Simulation summary

| Formula | System | Method | Remark | Result |
|---|---|---|---|---|
| Mo(110), with half a layer of O in threefold hollows (2×1) | F atom (bonded to 2 Mo of the surface) of reacted ClF3 (split into Cl (on Mo) and 3 × F (on Mo)), coverage 0.89 per nm² | RPBE ΔSCF on r2SCAN+rVV10 geometries | its lab check passed, but had no case like this; other products may be lower | F 1s binding energy (referenced to the Fermi level, calibrated to one measured line) 684.10 eV |
| fluorinated monoclinic HfO2(-111) surface (18.3 F/nm²) | surface F atom (bonded to Hf, and to Al of the adsorbate; 0.1 Å above the adsorbate-free surface's top heavy atom; one of 2 alike) beside reacted AlHMe2 (split into CH3Al (on F) and CH4 (with no bond to the surface)), adsorption density 0.76 nm⁻² | r2SCAN ΔSCF on r2SCAN+rVV10 geometries | its lab check passed, but had no case like this; the surface is metastable, as it has a lower form; other products may be lower | BE(F 1s) relative to E_vac of the surface prior to adsorption (single-line experimental calibration) 693.87 eV |